{"formula": "baddeleyite-type hafnia", "case": "defect pair of Ti incorporated on the Hf sublattice and S incorporated on the O sublattice (Ti_Hf–S_O), q = 0, 4-fold coordinated O site, host O–Hf bond lengths 2.14–2.25 Å", "xc": "DFT (r2SCAN)", "remark": "such values missed their lab check", "initial-state O 1s binding-energy shift from the perfect crystal (one atom 2.1 Å from the defect's centre) [eV]": 0.31, "initial-state O 1s binding-energy shift from the perfect crystal (one atom 2.4 Å from the defect's centre, the lower in value of 2 sorts there) [eV]": -0.32, "initial-state O 1s binding-energy shift from the perfect crystal (one atom 2.4 Å from the defect's centre, the higher in value of 2 sorts there) [eV]": 0.71, "initial-state O 1s binding-energy shift from the perfect crystal (one atom 2.5 Å from the defect's centre) [eV]": -0.67, "initial-state O 1s binding-energy shift from the perfect crystal (one atom 2.6 Å from the defect's centre) [eV]": 0.17, "initial-state O 1s binding-energy shift from the perfect crystal (one atom 3.0 Å from the defect's centre) [eV]": 0.58}